First-principles data

formula  space group  system  method  remark  result
gaseous MoCl4(OH)  -  name: tetrachloro(hydroxo)molybdenum  ωB97M-V without VV10//ωB97X-D3(BJ)  -  electric dipole moment 1.52 D
wurtzite ZnO  -  Cu(Zn), charge +1, spin 1, about C1 symmetry, nucleus: O with 1 Cu at 1.88 Å and 3 Zn at 2.00 to 2.05 Å, 1.88 Å from the atom with the most spin  HSE06  -  principal component of A(¹⁷O) with the smallest absolute value 0.63 MHz; ¹⁷O A-tensor eigenvalue of intermediate magnitude -7.16 MHz; ¹⁷O principal hyperfine coupling constant (largest in magnitude) -45.7 MHz; core-polarization contribution to the ¹⁷O isotropic hyperfine coupling constant 15.2 MHz
OH-covered wurtzite CoO(0001) (5.7 bridging OH/nm²) as a model for the native oxide on Co  -  reaction MoCl5 → MoCl5* (between the inhibitors) at a full inhibitor layer of acetic acid (bound by AcOH + OH* → C2H3O2* + H2O; 5.7 per nm²), less one molecule per cell,, 1.40 nm² of surface per supercell  rev-vdW-DF2//r2SCAN+rVV10  not checked against measurements; its electronic state is in doubt; the top may be a constrained point on the way into the layer; this method nearly closes the oxide's gap  transition-state energy referenced to the reactants at infinite separation -0.78 eV; energy barrier with respect to the adsorbed state 0.45 eV
the aqueous oxidation of the Ge-Ge bond of GeH2(GeH3)-GeH3 (a cluster model of germanium) by HO2⁻  -  3 further explicit waters, etchant at 1 mol/L, one-step oxidation  ωB97M-V/SMD//B3LYP-D4  this method missed its lab check; probably too high, as this functional overestimates saddles with a long O-O bond  electronic energy of the transition state relative to the separated reactants (2 Ge-O bonds form, Ge-Ge breaks, O-O breaks and H transfer) 67.8 kJ/mol
InGaZnO4 (R3m) with Y on 6.25% of the Ga sites (7.7×10²⁰ cm⁻³)  -  crystal with Ga and Zn in separate layers, periodic array of neutral dopants, at the undoped r2SCAN lattice, no spin-orbit coupling  r2SCAN  not checked against measurements  zone-folding-corrected conduction-band group velocity relative to the undoped band's, at the Fermi level that one electron per dopant would give 0.99; conduction-band unfolding weight at the nominal Fermi energy for one electron per impurity 97 %; fraction of conduction-band weight on yttrium at the level one electron per dopant would fill to 0.6 %; projected weight of the undoped conduction band on the atom to be replaced, at the level one electron per dopant would reach 1.0 %
pristine Ru(0001)  -  O atom (in O3Ru; bonded to Ru, and to Ru of the surface) of the adsorbed product of the step RuO4 → RuO3* + O*, θ = 0.99 nm⁻²  PBEsol ΔSCF on r2SCAN+rVV10 geometries  not checked against measurements; the product may have lower forms  ΔE_B(O 1s) relative to Ru-bonded O in RuO₄ gas with the surface's pre-adsorption work function added -4.52 eV
Si₀.₅Ge₀.₅(100)-(2×1) with one H per dimer atom  -  etch step (*Si)2(*SiH)GeF + HF(g) → (*Si)(*SiH)GeF2 + *SiH (HF breaking the Ge-Si back bond), reactant-state bonds at one Ge centre: r(Ge–F) = 1.76 Å, r(Ge–Si) = 2.40/2.41/2.45 Å, cell area = 1.22 nm²  ωB97M-V//r2SCAN+rVV10  r2SCAN+rVV10 missed its lab check on barriers; one random arrangement of the alloy  reaction barrier with respect to the adsorbed reactant 2.07 eV; energy of the TS referenced to the separated reactants 1.52 eV; reverse activation barrier, E_a,rev 1.64 eV
O_i in a-In-Zn-O (In:Zn = 1:3)  -  at a site where it rests at charge 0 as a peroxide ion, with O bonded to Zn at 1.98 Å, In at 2.18 Å, and O bonded to Zn at 1.94 Å, Zn at 2.08 Å, In at 2.27 Å, Fermi level at the conduction band minimum, against ½O2  HSE06 (relaxed in HSE06)  a learned potential made the glass; not checked against measurements, and a related check on crystals missed; one site in one model; includes a lasting rearrangement of the glass  E_f (q = 0) 0.89 eV
MoCl5 adsorbed on hydroxylated monoclinic HfO2(-111), with 2.3 terminal OH, 2.3 bridging OH and 2.3 H2O per nm²  -  coverage 0.76 per nm², intact  HSE06-D3//r2SCAN+rVV10  not checked against measurements; partly dissociated, with a bond stretched by over 18%; a bond of the surface opens  binding energy to the surface (negative if bound) -3.55 eV
fluorite-type In₂Pt  -  -  LAK  not checked against measurements  ballistic conductance per unit area across the (001) plane 0.794 ×10¹⁵ S/m²; ballistic conductance per unit area across the (110) plane 0.762 ×10¹⁵ S/m²; ballistic conductance per unit area across the (111) plane 0.797 ×10¹⁵ S/m²; orientation-averaged ballistic conductance per unit area 0.784 ×10¹⁵ S/m²
(100) surface of AgCl  -  reaction Ag(NH3)* + Cl* → Ag vacancy + AgCl(NH3)(g) at a top Ag atom (originally bonded to 4 Cl), periodic surface cell, 1.81 nm² in area  HSE06-D3(BJ)//r2SCAN+rVV10  not checked against measurements; the whole slab distorted, so it may not be the real surface  etch product desorption energy 2.20 eV
CuAl  C2/m  (110) surface, outer planes as cut: Cu/Al/Cu/Cu at depths of 0.0/0.4/0.6/1.0 Å, axes: 12.1 × 4.1 × 6.9 Å  RPBE//rev-vdW-DF2  not checked against measurements  work function Φ 4.22 eV
amorphous In-Ga-O with In:Ga = 3:1  -  In atom (neighbours O at 2.10, 2.13, 2.14, 2.27, 2.28 and 2.29 Å; nearest metal In at 3.12 Å; 4.3 Å from the defect) at an O vacancy (charge +1; the missing O was bonded to 1 In and 2 Ga; nearest metals Ga at 1.7 Å, Ga at 2.2 Å, In at 2.2 Å, In at 3.2 Å and Ga at 3.2 Å)  HSE06 on r2SCAN geometries  not checked against measurements; a learned potential made the glass; this method's Ga and In couplings were 30 to 70% too small in two measured radicals; the isotropic part lacks core polarization; this form is never the stable one in HSE06  isotropic part of the ¹¹⁵In hyperfine tensor 99.0 MHz; ¹¹⁵In HFCC (smallest-magnitude principal component) 95.0 MHz; ¹¹⁵In hyperfine coupling tensor principal component (intermediate in magnitude) 96.0 MHz; largest-magnitude principal value of the ¹¹⁵In hyperfine tensor 108 MHz
gaseous BaF  -  name: barium monofluoride  ωB97X-D3(BJ)  -  net Hirshfeld charge on the Ba atom 0.47 e; net Hirshfeld charge on the F atom -0.47 e; Hirshfeld spin population on the Ba atom 0.99; Hirshfeld spin population on the F atom 0.01
gas-phase ion-pair formation e⁻ + ZnCl(iPr-amd) → Zn(iPr-amd)⁺ + Cl⁻ + e⁻  -  iPr-amd: N,N'-diisopropylacetamidinato  PBE0-D3(BJ)//ωB97X-D3(BJ)  not checked against measurements  E_th (thermochemical, 0 K) 7.50 eV
surface step AlH₃* + ScI₃* → AlH₃I* + ScI₂* on the Al/Sc-terminated (111) face of Al₃Sc  -  -  rev-vdW-DF2  this method puts whole depositions too far uphill; a pose with a barely broken bond is lower  reaction energy at infinite separation of the adsorbed species 1.48 eV